DFT results

Ca$_{2}$O$_{3}$Zn [Cmc2$_{1}$] | r²SCAN | effective mass of electrons 0.42 m0
CrF$_{8}$Mn$_{2}$Sr [Cmmm] | LDA (remark: not the ground state; doubtful) | effective mass of electrons 5.40 m0
Sr2Ca6SiGe3 [Pm] | PBEsol | effective mass of electrons 0.19 m0
Rb$_{2}$Se$_{2}$Te [Cmc2$_{1}$] | SG4 | effective mass of electrons 0.56 m0
HfK$_{2}$O$_{6}$Zr [Cm] | r²SCAN | effective mass of electrons 1.19 m0
F$_{6}$InRh [C2/m] | rVV10 (remark: doubtful) | effective mass of electrons 2.06 m0
Ag$_{4}$Bi$_{3}$O$_{4}$S$_{4}$Sb [I4mm] | r2SCAN+D3(BJ) | effective mass of electrons 0.28 m0
Ga$_{2}$In$_{2}$S$_{3}$Se [Cm] | LDA | effective mass of electrons 0.13 m0
O$_{8}$Si$_{3}$W [Immm] | r²SCAN (remark: doubtful: the gap is so narrow that the bands may be inverted) | effective mass of electrons 2.16 m0
KZrSe2F [P21/m] | LDA (remark: doubtful) | effective mass of electrons 0.69 m0
FHMg$_{4}$N$_{2}$ [Imma] | mBJ | effective mass of electrons 0.81 m0
Ba$_{2}$F$_{6}$Mg [I4/mmm] | optPBE-vdW | effective mass of electrons 0.69 m0